Computed values

Compound; Symmetry; System; measured; Functional; Remark; Result
La3AlO; Pm-3m; spin-orbit: if heavy; -; r2SCAN meta-GGA; -; r2SCAN resistivity of a square wire of width 8 nm at room temperature, including any spin-orbit correction 35.8 μΩ·cm
AgAlGeTe4; I-4; temperature: 600, bands: hse06, carriers: holes, doping: 19; -; strained cells' stresses (r2SCAN+rVV10); -; longitudinal modulus C_L as entered in AMSET 58 GPa
PtZrO4; Cmmm; -; -; r2SCAN meta-GGA; -; "calculated density 8.14 g cm⁻³; decomposition energy (negative if stable) 65 meV atom⁻¹; E_coh per atom 5.91 eV atom⁻¹"
Ge2As2S7; P-1; (001) surface; -; r2SCAN meta-GGA; -; VBM depth below vacuum 6.80 eV
4H-ZnS; P63mc; -; "band gap 3.85 eV (4H); ZnS (phase not stated): density 4.05 g/cm³"; HSE06 hybrid DFT; -; "calculated E_g^dir 3.32 eV; calculated density 4.05 g cm⁻³; decomposition energy (negative if stable) -603 meV atom⁻¹"
In3SbSe2; Amm2; -; -; r2SCAN+rVV10; -; net spin moment 0.00 Bohr magnetons per atom
La2Bi; I4/mmm; -; -; r2SCAN+rVV10; the magnetic order is undecided; net spin moment 0.32 Bohr magnetons per atom
Ga5N4; P3m1; -; -; r2SCAN meta-GGA; -; "modulus of elasticity in shear 79 GPa; Young's modulus of elasticity 204 GPa"